Simulation summary

Compound, Symmetry, System, Theory, Remark, N(E) within ~0.4 eV of E_F [states/eV per atom]
SnHfS3Se, "Pm, monoclinic", -, rev-vdW-DF2, -, 0.207
Pb3Sn2HgTe6, Pm, "As substituting for Te (next to 5 Pb and 1 Sn), 1 in 12", DFT-r2SCAN, "doubtful: the cells may differ in a second way, such as a distortion that only some of them made, so their differences needn't come from the stated change", 0.288